Computed values

Within DFT (r2SCAN), FeCoIn [I4mm] is found to have a bulk modulus of 125 GPa. Within PET-OMat-S (machine-learned potential), GdNiGe [P63/mmc] (remark: doubtful: it relaxed to a cell whose proportions differ from the given one's by over 8%) is found to have a bulk modulus of 81 GPa. Within DFT (r2SCAN), AgPdSn [F-43m] (on the lattice of AgAuSn) is found to have a bulk modulus of 62 GPa. Within DFT-PBEsol, Rb2SnBr2I2 [I4/mmm] is found to have a bulk modulus of 15 GPa.